SiH2(NMe2)2 adsorbed on bare Si(100), with buckled dimers (p(2×2)), coverage 0.85 × 10¹⁴ cm⁻², molecular state
functional: HSE06-D3//r2SCAN+rVV10
remark: the same calculation in r2SCAN+rVV10 missed its lab check; partly dissociated, with a bond stretched by over 18%
adsorption energy (negative if bound): -2.82 eV

CO on the α-cristobalite SiO2(101) facet with 4.9 Si–CH3 moieties per nm², coverage 0.61 × 10¹⁴ cm⁻², molecular state
functional: HSE06-D3//r2SCAN+rVV10
remark: not checked against measurements; at best metastable, as a reacted form is lower in r2SCAN+rVV10
adsorption energy (negative if bound): -0.15 eV

Sn(tBu)(NMe2)3 adsorbed on hydroxylated α-Al2O3(0001), with 15.3 bridging OH per nm², coverage 0.73 × 10¹⁴ cm⁻², molecular state
functional: rev-vdW-DF2//r2SCAN+rVV10
remark: not checked against measurements
adsorption energy (negative if bound): -0.94 eV